Task: estimate the r2SCAN-D4//ωB97X-D3(BJ) result for ion-pair production in the gas phase (e + BOCl → BO⁺ + Cl⁻ + e) (remark: not checked against measurements).
Answer: thermochemical threshold at 0 K 14.79 eV

Task: estimate the RPBE-D3//r2SCAN+rVV10 result for GaMe3 adsorbed on β-Si3N4(0001) with 6.0 NH2 and 6.0 NH per nm² (coverage 0.67 per nm², intact) (remark: not checked against measurements).
Answer: adsorption energy, negative when adsorption is favourable -0.97 eV

Task: estimate the PW6B95-D3(BJ)//ωB97X-D3(BJ) result for the gas-phase reaction Ru(C2H5)Cp(CO)2 + SiF(OSiH3)3 → RuCpF(CO)2 + Si(OSiH3)3(CH2CH3) (second reactant: a molecular model of a fluoride; surface modeled: silica) (remark: not checked against measurements).
Answer: ΔHr(T = 298 K) 131.7 kJ/mol

Task: estimate the ωB97M-V//r2SCAN+rVV10 with a CCSD(T) cluster correction result for the reaction OH* + BuPO3H2 → O2P(OH)Bu* + H2O (BuPO3H2 = butylphosphonic acid) on amorphous SiO2 with 4.1 OH per 100 Å² of surface (1.45 nm² cell) (remark: not checked against measurements; one patch of a glass that a learned potential made; the slab has a lower form).
Answer: reaction energy from the separated reactants to the adsorbed products -1.30 eV, ΔE_rxn (separated reactants → separated products) -0.91 eV and by-product desorption energy 0.40 eV

Q: What does B2GP-PLYP-D3(BJ)//ωB97X-D3(BJ) give for gaseous CrI2 (name: chromium diiodide) (remark: not checked against measurements)?
A: The IE_ad (rearranged cation structure) is 8.91 eV and the EA_ad is 3.05 eV.

Task: estimate the rev-vdW-DF2//r2SCAN+rVV10 result for GeH4 adsorbed on hydroxylated bixbyite Y2O3(111), with 3.1 bridging OH per nm² (coverage 0.52 per nm², intact) (remark: not checked against measurements).
Answer: adsorption energy, negative when adsorption is favourable -0.33 eV

Task: estimate the DFT (r2SCAN) result for a Si dangling-bond center (•Si≡N3) with its Si replaced by Sb near the interface between SiO2 and the underlying Si3N4 (2.0 Å into the amorphous Si3N4 from interface 1) (remark: one site in one model; a metastable level in HSE06; the defect moves or rebonds away from this site; the same calculation in HSE06 missed its lab check).
Answer: (-1/-2) charge transition level above the a-Si3N4 VBM 2.39 eV

Task: estimate the transition-state theory on rev-vdW-DF2//r2SCAN+rVV10 (no better than guessing on published processes) result for the initial uptake of (2,4-dimethylpentadienyl)(ethylcyclopentadienyl)ruthenium after the inhibitor (dimethylamino)trimethylsilane (100 Pa; a layer with a one-molecule gap in each cell wherever it stays) on uncovered TiN(100) compared with amorphous SiO2 having an OH density of 4.1 nm⁻² (precursor at 10 Pa) (remark: this method missed its lab check on sticking probabilities; first steps on ideal surfaces, not a film's selectivity; one patch of a glass that a learned potential made; the limits are for a further step that takes 1 s or no time; the slab has a lower form; this approach missed its lab check on selectivity; uptake on SiO2 is rough; uptake on TiN(100) may be too high).
Answer: lower bound on log₁₀(r_TiN(100)/r_SiO2) at 150 °C 10.3, lower bound on log₁₀(r_TiN(100)/r_SiO2) at 250 °C 6.9, upper bound of the log10 uptake-rate ratio of TiN(100) to SiO2 at 150 °C 13.5 and upper bound of the log10 uptake-rate ratio of TiN(100) to SiO2 at 250 °C 11.0

Q: What does PBE0-D3(BJ)//ωB97X-D3(BJ) give for the gas-phase reaction HfCpCl3 + Si(OCH3)(OSiH3)3 → Hf(CH3O)CpCl2 + SiCl(OSiH3)3 (second reactant: a molecular model of a methoxy group; surface modeled: silica) (remark: not checked against measurements)?
A: The ΔHr(T = 298 K) is 29.1 kJ/mol.

Task: estimate the DFT (r2SCAN) result for monoclinic (P21/c) Hf0.5Zr0.5O2 with Mg on 3.12% of the cation sites and compensating vacancies on 1.56% of the O sites (clamped to the polar phase's (111) plane at -2% biaxial strain, in its own lowest orientation, one quasi-random Zr16Hf15MgO63 cell) (remark: not checked against measurements; the monoclinic phase is strongly distorted).
Answer: calculated band gap (counting any defect levels) 4.4 eV

Task: estimate the CCSD(T)//PBE0-D3(BJ) result for the gas-phase reaction TiHCl3 → TiCl3 + H (remark: not checked against measurements).
Answer: ΔH_diss(298 K) of the bond 220.5 kJ/mol

Q: What does PBE0-D3(BJ) on r2SCAN+rVV10 geometries give for the reaction B-N + HF → B-F + H-N of one molecule with one B-N bond in amorphous SiBCN with 8% H (modelled as Si28B24N54C8H10) (at one 1.45 Å bond picked for a low transition state and for a low product, with the attacked B bonded to 3 N, and the leaving N to 1 H and 2 B at angles of 104° and 118° to the bond) (remark: the same calculation in r2SCAN+rVV10 missed its lab check on reaction energies; the glass is a bond-switching model; this glass's gap and easiest reactions may be those of defects; the attacked bond doesn't fully break)?
A: The reaction energy relative to the gas-phase molecule and the pristine glass (negative = exothermic) is -2.69 eV.